Calculated properties

Within B2GP-PLYP-D3(BJ)//ωB97X-D3(BJ), the gas-phase ion-pair formation e⁻ + CF2=CFCH=CH2 → CF2CFCHCH⁺ (rearranged) + H⁻ + e⁻ (parent molecule: 1,1,2-trifluoro-1,3-butadiene) (remark: not checked against measurements) is found to have a thermochemical threshold at 0 K of 11.40 eV.
Within r2SCAN-D4//ωB97X-D3(BJ), the Ru(PF₃)₄ + H⁻ channel of DEA to gaseous RuH(PF₃)₄ (remark: not checked against measurements) is found to have a thermochemical threshold at 0 K of 2.11 eV.
Within r2SCAN-D4//ωB97X-D3(BJ), the gas-phase ion-pair formation e⁻ + InMe2(iPr) → InMe(iPr)⁺ + CH3⁻ + e⁻ (remark: not checked against measurements) is found to have a thermochemical threshold at 0 K of 8.24 eV.
Within r2SCAN-D4//ωB97X-D3(BJ), the gas-phase dissociative ionization e⁻ + NEt2 → CH3CH2NCH2⁺ + CH3 + 2 e⁻ (parent molecule: diethylaminyl radical) (remark: not checked against measurements) is found to have a thermochemical threshold at 0 K of 9.63 eV.
Within ωB97M-V//ωB97X-D3(BJ), the gas-phase ion-pair formation e⁻ + InMeBr → InMe⁺ + Br⁻ + e⁻ (remark: not checked against measurements) is found to have a thermochemical threshold at 0 K of 6.37 eV.
the gas-phase dissociative electron attachment e⁻ + i-C3F7OCH3 → CH3OCFCF3⁻ + CF3 (parent molecule: heptafluoroisopropyl methyl ether) was studied in r2SCAN-D4//ωB97X-D3(BJ) (remark: not checked against measurements), where its thermochemical threshold at 0 K equals 2.16 eV.
Within B2GP-PLYP-D3(BJ)//ωB97X-D3(BJ), the gas-phase dissociative electron attachment e⁻ + InMe(OMe)2 → InMe(OMe) + OCH3⁻ (remark: not checked against measurements) is found to have a thermochemical threshold at 0 K of 1.58 eV.
Within r2SCAN-D4//ωB97X-D3(BJ), the gas-phase dissociative electron attachment e⁻ + ZrCl4(NHMe2) → ZrCl3(NHMe2) + Cl⁻ (remark: not checked against measurements) is found to have a thermochemical threshold at 0 K of 1.19 eV.
Within PBE0-D3(BJ)//ωB97X-D3(BJ), the gas-phase dissociative ionization e⁻ + SiCl(OMe) → Si(OMe) + Cl⁺ + 2 e⁻ (remark: not checked against measurements) is found to have a thermochemical threshold at 0 K of 17.57 eV.
Within r2SCAN-D4//ωB97X-D3(BJ), the gas-phase dissociative electron attachment e⁻ + CF2=CFCH=CH2 → CH2CHCFCF + F⁻ (parent molecule: 1,1,2-trifluoro-1,3-butadiene) (remark: not checked against measurements) is found to have a thermochemical threshold at 0 K of 2.08 eV.
Within r2SCAN-D4//ωB97X-D3(BJ), the gas-phase ion-pair formation e⁻ + MoCl(NCMe)2 → MoCl(NCMe)⁻ + MeCN⁺ + e⁻ (NCMe: acetonitrile) (remark: not checked against measurements) is found to have a thermochemical threshold at 0 K of 11.10 eV.
the BCl₂ + O⁻ channel of DEA to gaseous BOCl₂ was studied in r2SCAN-D4//ωB97X-D3(BJ) (remark: not checked against measurements), where its thermochemical threshold at 0 K equals 4.38 eV.
the gas-phase ion-pair dissociation e⁻ + WFCl → WCl⁺ + F⁻ + e⁻ was studied in B2GP-PLYP-D3(BJ)//ωB97X-D3(BJ) (remark: not checked against measurements; a ground state's spin is unsure), where its thermochemical threshold at 0 K equals 10.64 eV.
Within PBE0-D3(BJ)//ωB97X-D3(BJ), the gas-phase dissociative electron attachment e⁻ + InF3(NCMe) → InF3⁻ + MeCN (NCMe: acetonitrile) (remark: not checked against measurements) is found to have a thermochemical threshold at 0 K of -1.38 eV.
Within CCSD(T)//ωB97X-D3(BJ), the gas-phase dissociative ionization e⁻ + ZnEt(SMe) → Zn(SMe) + C2H5⁺ + 2 e⁻ (remark: not checked against measurements) is found to have a thermochemical threshold at 0 K of 11.06 eV.
the gas-phase dissociative ionization e⁻ + Sn(OMe)4 → Sn(OMe)3 + OCH3⁺ (rearranged) + 2 e⁻ was studied in PBE0-D3(BJ)//ωB97X-D3(BJ) (remark: not checked against measurements), where its thermochemical threshold at 0 K equals 10.20 eV.
Within CCSD(T)//ωB97X-D3(BJ), the gas-phase ion-pair formation e⁻ + IrOI2 → IrI2⁺ + O⁻ + e⁻ (remark: not checked against measurements; some of this molecule's thresholds have a large triples correction; a ground state's spin is unsure) is found to have a thermochemical threshold at 0 K of 12.00 eV.
Within r2SCAN-D4//ωB97X-D3(BJ), the gas-phase ion-pair formation e⁻ + CH2FCHF2 → CH2FCHF⁺ + F⁻ + e⁻ (parent molecule: 1,1,2-trifluoroethane) (remark: not checked against measurements) is found to have a thermochemical threshold at 0 K of 10.15 eV.
Within ωB97M-V//ωB97X-D3(BJ), the gas-phase dissociative electron attachment e⁻ + AlH2(nBu) → AlH2 + nBu⁻ (remark: not checked against measurements) is found to have a thermochemical threshold at 0 K of 3.45 eV.
Within PBE0-D3(BJ)//ωB97X-D3(BJ), the gas-phase dissociative electron attachment e⁻ + Ge(OH)(dmamp) → Ge(OH) + dmamp⁻ (dmamp: 1-dimethylamino-2-methyl-2-propoxo) (remark: not checked against measurements) is found to have a thermochemical threshold at 0 K of 2.53 eV.
Within ωB97M-V//ωB97X-D3(BJ), the gas-phase dissociative ionization e⁻ + Ga(vinyl) → Ga + C2H3⁺ + 2 e⁻ (remark: not checked against measurements) is found to have a thermochemical threshold at 0 K of 11.48 eV.
the gas-phase ion-pair formation e⁻ + WO2Cl2 → WO2Cl⁺ + Cl⁻ + e⁻ was studied in ωB97M-V//ωB97X-D3(BJ) (remark: not checked against measurements), where its thermochemical threshold at 0 K equals 10.55 eV.
the electron-induced loss of a singly charged hydrogen cation from gas-phase CH₂Br₂ leaving neutral CHBr₂ and 2 free electrons was studied in B2GP-PLYP-D3(BJ)//ωB97X-D3(BJ) (remark: this method's mean absolute error is over its lab check's limit), where its thermochemical threshold at 0 K equals 17.62 eV.
the gas-phase dissociative ionization e⁻ + GeMeBr3 → GeMeBr2 + Br⁺ + 2 e⁻ was studied in CCSD(T)//ωB97X-D3(BJ) (remark: not checked against measurements), where its thermochemical threshold at 0 K equals 15.04 eV.
Within r2SCAN-D4//ωB97X-D3(BJ), the gas-phase dissociative ionization e⁻ + MoEtCl → MoCl + C2H5⁺ + 2 e⁻ (remark: not checked against measurements) is found to have a thermochemical threshold at 0 K of 10.66 eV.
the gas-phase dissociative electron attachment e⁻ + MoO2(OMe) → MoO2 + OCH3⁻ was studied in r2SCAN-D4//ωB97X-D3(BJ) (remark: not checked against measurements), where its thermochemical threshold at 0 K equals 2.96 eV.
the SbCl₂ + O⁻ channel of DEA to gaseous SbOCl₂ was studied in r2SCAN-D4//ωB97X-D3(BJ) (remark: not checked against measurements), where its thermochemical threshold at 0 K equals 1.65 eV.
Within CCSD(T)//ωB97X-D3(BJ), the electron-induced loss of a singly charged oxygen cation from gas-phase BOCl leaving neutral BCl and 2 free electrons (remark: not checked against measurements) is found to have a thermochemical threshold at 0 K of 21.57 eV.
Within r2SCAN-D4//ωB97X-D3(BJ), the gas-phase dissociative electron attachment e⁻ + Mn(MeCp)(CO)2 → Mn(MeCp)(CO)⁻ + CO (remark: not checked against measurements; a ground state's spin is unsure) is found to have a thermochemical threshold at 0 K of 0.87 eV.
the gas-phase dissociative electron attachment e⁻ + CoH2F → CoHF⁻ + H was studied in CCSD(T)//ωB97X-D3(BJ) (remark: not checked against measurements; some of this molecule's thresholds have a large triples correction; a ground state's spin is unsure; a species has a lower, rearranged form), where its thermochemical threshold at 0 K equals -0.64 eV.
the gas-phase dissociative ionization e⁻ + AlH2(OEt) → AlH2 + OEt⁺ (rearranged) + 2 e⁻ was studied in PBE0-D3(BJ)//ωB97X-D3(BJ) (remark: not checked against measurements), where its thermochemical threshold at 0 K equals 11.03 eV.
Within r2SCAN-D4//ωB97X-D3(BJ), the gas-phase ion-pair dissociation e⁻ + CBr₃I → CBr₂I⁺ + Br⁻ + e⁻ (remark: not checked against measurements) is found to have a thermochemical threshold at 0 K of 6.39 eV.